[HSE06 + one-dimensional multiphonon theory] alpha-quartz silicon(IV) oxide, N_i defect, total magnetic moment 1 μB for q = -2 and 0 μB for q = -3, metastable configuration at q = -2 (remark: one charge is never the lowest (negative U); an unsure charge correction; one vibration describes it poorly; the repulsion is overstated; such values missed their lab check badly, and real capture can be far faster): direct multiphonon electron capture cross-section at 300 K, charge state -2 = 6.5e-23 cm², direct multiphonon electron capture cross-section at 450 K, charge state -2 = 7.5e-22 cm², C_n (300 K, direct multiphonon capture, defect charge q = -2 before capture) = 1.1e-15 cm³/s, activation energy of the electron capture cross-section near 300 K, charge state -2 = 0.17 eV
[PBEsol] alpha-aluminium oxide (space group R-3c), As_O defect, q = +5, As displaced from the lattice site on relaxation, similar to a vacancy–interstitial complex (remark: its small supercell probably lowers the symmetry; rough, as an atom is too loosely held to be harmonic): longitudinal force constant between As and each of the 2 nearest O atoms neighboring it or its starting site = 25.0 eV/Å², longitudinal force constant between As and each of the 2 nearest Al atoms neighboring it or its starting site = 3.0 eV/Å², As–Al bond-stretching force constant (3rd closest Al atom among the neighbours of As and of its original site) = 4.0 eV/Å², radial force constant for the 4th shortest As–Al contact (counting Al atoms neighbouring As or its unrelaxed site) = 3.9 eV/Å²
[HSE06 (relaxed in HSE06)] interstitial O in amorphous InGaZnO4 (cooling rate of 3 × 10¹² K/s), Fermi energy at the conduction band edge, ½O2 reference, site relaxing to an O–O peroxide dimer in the 0 charge state, with Ga at 1.92 Å and In at 2.22 Å on one end, Ga at 1.94 Å and In at 2.14 Å on the other (remark: a learned potential made the glass; not checked against measurements, and a related check on crystals missed; one site in one model): formation energy in charge state 0 = 0.80 eV, formation energy in charge state -1 = 0.45 eV, formation energy in charge state -2 = -0.50 eV
[r²SCAN-D4//ωB97X-D3(BJ)] reaction WO2F(g) → WOF(g) + O(g) (remark: not checked against measurements): bond cleavage energy at 0 K = 7.36 eV
[transition-state theory on r²SCAN+rVV10 with RPBE's prefactor] Ti_1 on Co(0001) (remark: this method missed its lab check on barriers): single-path hopping rate in the most favorable direction at 25 °C = 3.3e+10 s⁻¹, single-path hopping rate in the most favorable direction at 100 °C = 8.1e+10 s⁻¹
[r²SCAN+rVV10] Cl:Si(001)-2×1, band of the antisymmetric Si-Cl stretch of Cl bonded to Si (2 modes per cell) at the reacting site after the step SiCl2(g) + Cl* → SiCl3* (at a surface Ge atom next to Ge), 2.4 nm² per periodic cell (remark: the product may have lower forms): harmonic wavenumber of the lowest mode in the band = 583 1/cm, upper end of the band's harmonic frequency range = 597 1/cm, vibrational wavenumber (harmonic, probing field normal to the surface) = 583 1/cm, harmonic frequency ω as probed by a surface-parallel IR field = 592 1/cm
[r2SCAN] Ni_Al at the Σ5 (310)[001] STGB of CsCl-type NiAl, substituting on the most compressed Al site, one antisite atom per 0.78 nm² (remark: not checked against measurements): energy of the segregated solute minus that of the solute on a substitutional site in bulk NiAl = 0.17 eV
[r²SCAN-D4//ωB97X-D3(BJ)] gas-phase dissociative ionization e⁻ + BBr3(OMe2) → BBr3 + Me2O⁺ + 2 e⁻ (remark: not checked against measurements): reaction threshold energy from thermochemistry at 0 K = 9.95 eV
[HSE06] ferroelectric orthorhombic hafnium dioxide, Au_i defect: Au–O nearest-neighbour bond length for charge +4 = 1.95 Å, Au–O nearest-neighbour bond length for charge +3 = 1.93 Å, Au–O nearest-neighbour bond length for charge +1 = 2.09 Å, Au–O nearest-neighbour bond length for charge -1 = 2.40 Å
[r²SCAN with HSE06 band edges + a hydrogenic model with r²SCAN's band mass] bixbyite In2O3 (space group Ia-3), H on O's site (remark: the host's gap may be too narrow; this method missed its lab check): (+/0) thermodynamic transition level above the valence band edge = 2.58 eV, (+/0) thermodynamic transition level below the conduction band edge = 0.03 eV
[HSE06 ΔSCF on r²SCAN geometries] hafnium zirconate (HfZrO4) (space group Pc), (C_O–N_O) defect complex, polar orthorhombic phase, Hf and Zr in alternate (001) planes, charge -1, on the O site with 2 Hf at 2.12 to 2.24 Å and 2 Zr at 2.15 to 2.26 Å and the O site with 2 Zr at 2.04 to 2.16 Å and 1 Hf at 2.13 Å, atom: C with 1 N at 1.52 Å, 4 Zr at 2.21 to 2.88 Å and 2 Hf at 2.31 to 2.90 Å, part of the defect (remark: such values missed their lab check): C 1s BE shift referenced to the carbon-on-oxygen defect with charge -2 = 2.39 eV
[optB88-vdW on rev-vdW-DF2 geometries] adsorbate-free Cu(111) surface, ordered monolayer of the thiol C11H22S (R-SH → RS* + ½ H2, R = undec-10-enyl) (remark: not checked against measurements; without the metal adatoms that real thiolates bind; a small difference, which magnifies errors): reaction energy per additional molecule as coverage goes from 3.64 to 4.55 nm⁻² (negative if favourable) = -2.3 eV, reaction energy per additional molecule as coverage goes from 4.55 to 5.21 nm⁻² (negative if favourable) = -2.2 eV
[ωB97M-V//ωB97X-D3(BJ)] dissociation of gaseous InHF⁺ into InF and H⁺ (remark: not checked against measurements): dissociation energy at 0 K = 6.51 eV
[B2GP-PLYP-D3(BJ)//ωB97X-D3(BJ)] gas-phase dissociative electron attachment e⁻ + InH2(SiMe3) → InH2 + SiMe3⁻ (remark: not checked against measurements): reaction threshold energy from thermochemistry at 0 K = 1.94 eV
[PBE0-D3(BJ)] gaseous [BCl3]2: B-L bond length (L bound through Cl) = 1.735 Å, intrinsic atomic orbital charge on the central B = 0.13 e, net atomic charge of the central boron atom by Bader partitioning = 2.07 e, M···M distance (M = central atom) = 3.876 Å
[B2GP-PLYP-D3(BJ)//ωB97X-D3(BJ)] the gas-phase dissociative ionization e⁻ + Nb(NtBu)F2 → NbF2 + NtBu⁺ (rearranged) + 2 e⁻ (remark: not checked against measurements): reaction threshold energy from thermochemistry at 0 K = 11.49 eV